Calculated properties

| crystal | space group | functional | formation energy [eV atom⁻¹] |
|---|---|---|---|
| Hf3Fe2In3 | P-62m | r2SCAN meta-GGA | -0.17 |
| Au$_2$B$_2$Se$_3$S | C2 | r2SCAN meta-GGA | -0.01 |
| BaCr2H6 | Cmmm | r2SCAN meta-GGA | -0.28 |
| ZnAlSn | P4/nmm | r2SCAN meta-GGA | 0.14 |
| Li7FeO5F | P1 | r²SCAN+U | -2.06 |
| CaAu$_6$Sn$_2$ | P4/mmm | r2SCAN meta-GGA | -0.22 |
| CaCoTe2O8 | Cmmm | r²SCAN+U | -1.55 |
| K$_2$P | R$\bar{3}$m | r²SCAN+rVV10 | -0.41 |
| Tl3InNp2S6 | C2/m | r²SCAN+rVV10 | -1.19 |
| K$_2$NaTlAs$_2$ | Ibam | r²SCAN+rVV10 | -0.50 |
| K$_2$Ca(TeO$_3$)$_2$ | R$\bar{3}$m | r2SCAN meta-GGA | -1.83 |
| Sc$_3$ZrIr$_4$ | R$\bar{3}$m | r2SCAN meta-GGA | -1.06 |
| Cs$_2$Li$_2$CdCl$_6$ | C2/m | r²SCAN+rVV10 | -1.99 |
| Zr$_2$Ti$_5$Co$_2$Zn | P4/mbm | r2SCAN meta-GGA | -0.18 |
| Cd3Mn5Cl16 | Cm | r²SCAN+U | -1.52 |
| C$_8$H$_{24}$Ge$_2$InP | P$\bar{1}$ | r²SCAN+rVV10 | -0.14 |